First-principles data

clean Si(001)-2×1, strained by +1.5% in its plane, reaction Ge2H6(g) → GeH3* + GeH3* (dissociative adsorption; the two halves go to facing atoms of two dimer rows) at whichever two nearby dimer atoms give the lowest path (bare Si and bare Si), 2.44 nm² cell by HSE06-D3(BJ)//r2SCAN+rVV10 (remark: not checked against measurements) -> adsorption energy before reaction (negative if bound) -0.62 eV, reaction energy (from the separated reactants to the product, at the best site found) -2.78 eV
Ge(110) surface with all other surface sites capped by H, reaction H2O(g) → OH* + H* (dissociative adsorption) at two bonded surface atoms (bare Ge and bare Ge), 1.36 nm² supercell by HSE06-D3(BJ)//r2SCAN+rVV10 with a ωB97M-V cluster correction (remark: not checked against measurements) -> adsorption energy before reaction (negative if bound) -0.74 eV, reaction energy (from the separated reactants to the product) -1.45 eV
amorphous Si₃N₄ functionalized with NH₂ (4.3/nm²) and NH (4.3/nm²), etch step (*N)3SiF + HF(g) → (*N)2SiF2 + *NH (HF breaking the Si-N back bond), central Si with r(Si–F) = 1.60 Å and r(Si–N) = 1.73, 1.76, 1.78 Å before reaction, scissile bond 1.78 Å, A_cell = 1.16 nm² by HSE06-D3(BJ)//r2SCAN+rVV10 (remark: not checked against measurements; one patch of a glass that a learned potential made; one site of one small amorphous model; the surface is metastable, as it has a lower form) -> adsorption energy before reaction (negative if bound) -0.76 eV
amorphous HfO₂ surface bearing 6.7 OH groups per nm², reaction O-H* + HfCl4 → O-HfCl3* + HCl (first ligand exchange), 1.19 nm² supercell by RPBE//r2SCAN+rVV10 (remark: not checked against measurements; one patch of a glass that a learned potential made) -> adsorption energy before reaction (negative if bound) -0.95 eV, reaction energy (from the separated reactants to the separated products) -0.31 eV, reaction energy (from the separated reactants to the adsorbed products, before desorption) -0.30 eV, desorption energy of the gaseous product -0.01 eV
ScF3(100) at its fivefold site, ligand transfer F* + AlCl(CH3)2 → CH3* + AlFCl(CH3), which hands CH3 to a top Sc atom (originally bonded to 5 F), 1.62 nm² cell by HSE06-D3(BJ)//r2SCAN+rVV10 (remark: not checked against measurements) -> adsorption energy before reaction (negative if bound) -2.24 eV, reaction energy (from the separated reactants to the adsorbed products, before desorption) -1.62 eV, reaction energy (from the separated reactants to the separated products, in the surface's lowest form found) 1.05 eV
H-saturated 4H-SiC(0001̄) with single-bilayer steps, reaction SiH2Cl2(g) + H* → SiH2Cl* + HCl(g) (exchange with a surface group; the two bonds swap partners) at a surface Si atom at a step's edge, 2.62 nm² supercell by rev-vdW-DF2//r2SCAN+rVV10 (remark: not checked against measurements) -> adsorption energy before reaction (negative if bound) -0.36 eV, reaction energy (from the separated reactants to the separated products) 0.82 eV, reaction energy (from the separated reactants to the adsorbed products, before desorption) 0.59 eV, desorption energy of the gaseous product 0.23 eV
OH-covered m-ZrO₂(001) with 7.5 nm⁻² bridge-bonded OH, etch step *Zr + *OH + HF(g) → *Zr-F + H2O(g) (HF turning OH into H2O), 1.07 nm² supercell by RPBE//r2SCAN+rVV10 (remark: not checked against measurements) -> adsorption energy before reaction (negative if bound) -0.16 eV, reaction energy (from the separated reactants to the separated products) -0.47 eV, reaction energy (from the separated reactants to the adsorbed products, before desorption) -0.40 eV
uncovered amorphous InGaZnO₄ surface, etch step *Zn + *OH + HF(g) → *Zn-F + H2O(g) (HF turning OH into H2O, with its F going to Zn; once the site has reacted with 1 HF), 1.16 nm² supercell by HSE06-D3(BJ)//r2SCAN+rVV10 (remark: not checked against measurements; one patch of a glass that a learned potential made) -> adsorption energy before reaction (negative if bound) -0.16 eV, reaction energy (from the separated reactants to the separated products, at the best site found) 0.31 eV
clean Si0.75Ge0.25(001)-2×1, reaction SiH4(g) → SiH3* + H* (dissociative adsorption) at the two atoms of one dimer (bare Si and bare Si), 2.41 nm² cell by HSE06-D3(BJ)//r2SCAN+rVV10 (remark: not checked against measurements; one random arrangement of the alloy) -> adsorption energy before reaction (negative if bound) -0.54 eV, reaction energy (from the separated reactants to the product) -2.27 eV
α-cristobalite SiO₂ cut along the (101) plane and hydroxylated to 4.9 Q³ Si–OH groups per nm², etch step (*O)3SnF + HF(g) → (*O)2SnF2···*OH (HF adding across the Sn-O back bond; Sn in place of the reacting Si atom), cell area 1.63 nm² by HSE06-D3(BJ)//r2SCAN+rVV10 with a ωB97M-V cluster correction (remark: not checked against measurements; a lower adsorbed state, with the proton already passed, may exist) -> adsorption energy before reaction (negative if bound) -0.49 eV
clean InP(110) slab, etch step NF3(g) → F (on 1 In) + NF2 (on 1 P) (NF3 breaking its N-F bond), 1.47 nm² supercell by HSE06-D3(BJ)//r2SCAN+rVV10 (remark: not checked against measurements) -> adsorption energy before reaction (negative if bound) -0.22 eV, reaction energy (from the separated reactants to the product) -2.00 eV
clean GaN(112̄0) surface, reaction Mg(C5H5)2(g) → MgC5H5* + C5H5* (dissociative adsorption; MgC5H5 goes to the Ga atom and C5H5 to the N atom) at two top atoms that surface each other across a trough (bare Ga and bare N), 1.14 nm² supercell by ωB97M-V//r2SCAN+rVV10 (remark: not checked against measurements) -> adsorption energy before reaction (negative if bound) -1.98 eV
clean (001) surface of GaAs in the c(4×4)α reconstruction, reaction CBr4(g) → CBr3* + Br* (dissociative adsorption; CBr3 goes to the As atom and Br to the Ga atom) at the two atoms of one dimer (bare Ga and bare As), for the centre dimer of a block in a cell of 1.28 nm² by RPBE//r2SCAN+rVV10 (remark: not checked against measurements) -> adsorption energy before reaction (negative if bound) 0.19 eV, reaction energy (from the separated reactants to the product) -0.81 eV
Si-substituted GaN(0001) (one Si at the closest equivalent top-layer position with no bond to the reaction site, surface otherwise H-covered), reaction NH3(g) + CH3* → NH2* + CH4(g) (exchange with a surface group; the molecule's H atom bonds to the surface group's C atom, and the rest of the molecule stays on the surface) at a surface Ga atom, 3/4 ML H, with an H-terminated Ga neighbour, 1.05 nm² supercell by RPBE//r2SCAN+rVV10 (remark: not checked against measurements) -> adsorption energy before reaction (negative if bound) -1.13 eV, reaction energy (from the separated reactants to the separated products) -0.55 eV, reaction energy (from the separated reactants to the adsorbed products, before desorption) 0.00 eV, desorption energy of the gaseous product -0.55 eV
clean Si(001)-2×1, with one Ga atom in the nearest like top site that isn't bonded to the site, reaction Si2H6(g) → Si2H5* + H* (dissociative adsorption) at the two atoms of one dimer (bare Si and bare Si), 2.36 nm² cell by r2SCAN+rVV10 (remark: not checked against measurements) -> adsorption energy before reaction (negative if bound) -0.58 eV, reaction energy (from the separated reactants to the product) -2.57 eV
fluorinated anatase TiO2(101), with 5.2 terminal F and 5.2 bridging F per nm², etch step *TiF2 + HF(g) → *TiF2-F + H (on 1 F) (HF splitting its H-F bond), 1.16 nm² cell by r2SCAN+rVV10 (remark: not checked against measurements) -> adsorption energy before reaction (negative if bound) -0.26 eV, energy of the same dissociation (from the separated reactants to its lowest product found, which may be bonded otherwise than in the equation) 0.40 eV